[PBE+U] GdBiFe2O6 in Pmc21: largest spin moment on one atom = 6.840 μB